DFT results

Q: What does HSE06 give for Li3Pm2DySe6 [C2/m] (remark: 4f levels left out)?
A: The computed minimum vertical gap between the valence and conduction bands is 2.77 eV.

Q: What does r2SCAN give for Ca2Rh3PtAs4 [P-4m2]?
A: The local magnetic moment on Pt is 0.15 μB.

Q: What does r2SCAN+rVV10 give for Ca5MgCl12 [C2/m]?
A: The me* along a is 0.96 m₀, the effective electron mass in the b direction is 0.97 m₀ and the conduction-band effective mass normal to the (001) plane is 7.3 m₀.

Task: estimate the r2SCAN+U result for FeAmO3 [Pnma].
Answer: electron density-of-states effective mass 7.9 m₀, effective density of states in the conduction band at 300 K 5.5e+20 cm⁻³, energy separation to the next conduction band of the same spin 0.00 eV, separation between the spin-up and spin-down conduction band minima 0.92 eV, hole mass 3.1 m₀ and effective hole mass for density of states calculations 1.9 m₀

Task: estimate the r2SCAN result for Ta3AlC2 [P63/mmc].
Answer: free-carrier plasma frequency 1.74 eV, square root of the mean-square Fermi velocity 4.83 ×10⁵ m/s, λ × ρ0 79.8 ×10⁻¹⁶ Ω m², smallest principal plasma frequency 1.57 eV, highest plasma frequency ωp in any direction 1.83 eV and resistivity scaling figure of merit ρλ for the best axis 74.2 ×10⁻¹⁶ Ω m²

Task: estimate the r2SCAN+rVV10 result for C14H14MnN10 [P2_1/c].
Answer: K/μ 2.69, longitudinal sound velocity 4.25 km/s, transverse sound velocity 2.12 km/s, mean sound speed 2.38 km/s, Debye temperature 328 K and amorphous limit of the lattice thermal conductivity 1.0 W m⁻¹ K⁻¹

Task: estimate the r2SCAN shifted to the HSE06 gap result for Bi2MgPtO6 [P2_1/c].
Answer: long-wavelength refractive index 2.48, electronic part of the relative permittivity (εel) 6.15, refractive index at 589 nm 2.61, static electronic birefringence 0.156, optical birefringence at 589 nm 0.195 and Abbe number 14

Task: estimate the r2SCAN+rVV10 result for PdV2Se2S4 [C2/m].
Answer: ħω_p (intraband, unscreened) 2.10 eV, lowest bare plasma energy over all polarisations 0.59 eV, ħω of the lowest plasmon 7.36 eV, absorptance averaged over the solar spectrum in the opaque limit 58 %, VLT (10 nm film) 33 % and width of the photon-energy range with hyperbolic dispersion 0.08 eV

Task: estimate the r2SCAN result for SrPd [P6_3/mmc].
Answer: average Sr Bader charge 1.29 e and average Pd Bader charge -1.29 e

Task: estimate the r2SCAN+rVV10 result for C12H19O4P [P21].
Answer: me* 7.00 m₀

Q: What does r2SCAN give for Mg6AgIn [P-6m2]?
A: The ε2^inter(0.5 eV) is 102, the ε2^inter(0.75 eV) is 113, the ε2^inter(1 eV) is 74, the ε2^inter(1.25 eV) is 54, the ε2^inter(1.5 eV) is 37 and the ε2^inter(2 eV) is 21.

Q: What does r2SCAN give for La4RhSn [C2/c]?
A: The Sn 5s electron count per atom (filled states) is 1.4, the Sn 5s-band center vs. EF (occupied states) is -7.08 eV, the Sn 5p electron count per atom (filled states) is 2.9 and the Sn 5p-band center vs. EF (occupied states) is -1.76 eV.